| Compound | Space group | System | Theory | Remark | Result | measured |
|---|---|---|---|---|---|---|
| Cd2HgZnSe4 | Amm2 | - | PBEsol | - | cell volume per atom 27 Å³/atom | - |
| intermetallic TiMn2Pt | P4/mmm | spins parallel | MS-PBEl | - | average DOS within approximately ±0.4 eV of the Fermi level 0.628 states/eV per atom; spin polarization near the Fermi level -69.04 %; max. atomic spin moment ms 3.414 Bohr magnetons | - |
| Cd2HgSeTe2 | Imm2 | on the lattice of Pb2HgSeTe2 | r2SCAN+SOC | doubtful: a control may not isolate what it is meant to, or may not be quite as described | average DOS within approximately ±0.2 eV of the Fermi level 0.460 states/eV per atom | - |
| CrVO4-type GaPO4 | Cmcm | on the lattice of AlPO4 | SevenNet-l3i5+D3(BJ) (machine-learned potential) | - | Voigt–Reuss–Hill shear modulus 86.98 GPa; Young's modulus E in the Hill approximation 220.7 GPa; Poisson's ratio νH in the Hill approximation 0.269; longitudinal wave velocity of the polycrystalline aggregate 7.655 km s⁻¹; polycrystalline shear wave velocity 4.306 km s⁻¹; Debye temperature ΘD from the average sound velocity 668.5 K | - |
| Dy2O3 | P-3m1 | - | HSE06 | doubtful | calculated bandgap 5.1 eV | Dy2O3 (Ia-3): band gap 5.0 eV |
| barium manganese selenide (Ba2MnSe4) | Fmmm | - | PET-OMat-S (machine-learned potential) | not the ground state | cell volume per atom 29 Å³/atom | - |
| CaSc2O4 (calcium scandate) | Pnma | at 10 GPa | ωB97X | - | calculated minimum direct band gap 10.49 eV | - |
| AuFeIBr3 | P1 | - | rev-vdW-DF2 | - | magnetic moment 0.0 μB per atom | - |